DFT results

According to r2SCAN+rVV10, Cu3 Li1 S2 (space group C2/m) (no spin) has a V/N of 15.4 Å3/atom.
At the r2SCAN+rVV10 level, Tl2NiPdCl6 (space group Fm-3m) shows a magnetic moment per atom of 0.00 Bohr magnetons per atom.
According to r2SCAN+rVV10, I1 La1 Mn1 (space group P-3m1) has a V/N of 32.4 Å3/atom.
At the r2SCAN+rVV10 level, Hg1 Te2 Tl2 (space group Ibam) shows a ΔEf of -0.22 eV atom⁻¹.